DFT (PBEsol) predicts that Ca2PtAuN (P4/mmm, No. 123) has a density of states within about 0.2 eV of the Fermi energy of 0.413 states/eV per atom, an arithmetic mean of the Voigt and Reuss shear moduli of 44.15 GPa, a modulus of elasticity (Hill average) of 113.3 GPa, an elastic tensor component C11 of 129.3 GPa, an elastic tensor component C12 of 25.88 GPa and an elastic tensor component C13 of 61.64 GPa.
DFT (r2SCAN) predicts that Ti2Bi (I4/mmm) (+1% biaxial strain in the (100) plane) has a density of states within about 0.2 eV of the Fermi energy of 1.054 states/eV per atom, a ΔE vs. the undeformed cell of 1.468 meV atom⁻¹ and a mean in-plane stress (negative in compression) of 1.229 GPa.
vdW-DF-C09 gives Y2ZnNi3 (R-3m) a density of states within about 0.2 eV of the Fermi energy of 0.695 states/eV per atom.
HSEsol+SOC predicts that SrNiSnN (P4/nmm, No. 129) (remark: doubtful) has a density of states within about 0.2 eV of the Fermi energy of 0.198 states/eV per atom.
OFR2 gives ZrNb3C4 (Pmmm, No. 47) a density of states within about 0.2 eV of the Fermi energy of 0.362 states/eV per atom.
DFT (r2SCAN) predicts that α-ThSi2-type lanthanum digermanide (+1.5% [001] uniaxial strain, lateral dimensions fixed) (remark: doubtful) has a density of states within about 0.2 eV of the Fermi energy of 0.362 states/eV per atom.
DFT (PBEsol) predicts that GaInNAs (Pmn2_1, No. 31) ((001) plane strained biaxially by -1%) has a density of states within about 0.2 eV of the Fermi energy of 0.029 states/eV per atom, a ΔE vs. the undeformed cell of 1.441 meV atom⁻¹ and a mean in-plane stress (negative in compression) of -1.237 GPa.
HSE12s gives Pd2PtIn3 (P-3m1, No. 164) a density of states within about 0.2 eV of the Fermi energy of 0.244 states/eV per atom.
hybrid DFT (HSE06) predicts that Mn2B (dimanganese boride) (I4/mcm, No. 140) ((100) plane strained biaxially by +1%) has a density of states within about 0.2 eV of the Fermi energy of 0.482 states/eV per atom, a ΔE vs. the undeformed cell of 3.334 meV atom⁻¹ and a mean in-plane stress (negative in compression) of 6.275 GPa.
rMS-RPBEl predicts that HfCoZn (Cmcm, No. 63) (uniaxial [100] strain of +1.5%) has a density of states within about 0.2 eV of the Fermi energy of 0.539 states/eV per atom, a ΔE vs. the undeformed cell of 1.535 meV atom⁻¹ and a longitudinal stress in uniaxial tension (+) or compression (−) of 2.634 GPa.
rev-vdW-DF2 predicts that Hf2S (P63/mmc) (remark: doubtful) has a density of states within about 0.2 eV of the Fermi energy of 0.472 states/eV per atom.
AM05 gives ZrHgTe2 (R-3m, No. 166) (at the lattice parameters of ZrHgSe2) a density of states within about 0.2 eV of the Fermi energy of 0.321 states/eV per atom and a mean Fermi velocity ⟨v_F⟩ of 5.681 10⁵ m/s.
AM05 predicts that HfTi2Fe (Immm, No. 71) has a density of states within about 0.2 eV of the Fermi energy of 1.067 states/eV per atom and a mean Fermi velocity ⟨v_F⟩ of 2.298 10⁵ m/s.
vdW-DF-cx gives PtAg5 (Cmmm, No. 65) a density of states within about 0.2 eV of the Fermi energy of 0.265 states/eV per atom.
WC predicts that LaBiRuAlO6 (R3, No. 146) (12 GPa) has a density of states within about 0.2 eV of the Fermi energy of 0.450 states/eV per atom, a spin polarisation near the Fermi level of -69.55 % and a maximum atom-resolved spin moment of 0.574 Bohr magnetons.
DFT (r2SCAN) predicts that Ca2N2S (C2/c, No. 15) (+1.6% [010] uniaxial strain, lateral dimensions fixed) has a density of states within about 0.2 eV of the Fermi energy of 0.488 states/eV per atom, a ΔE vs. the undeformed cell of 1.165 meV atom⁻¹ and a longitudinal stress in uniaxial tension (+) or compression (−) of 1.261 GPa.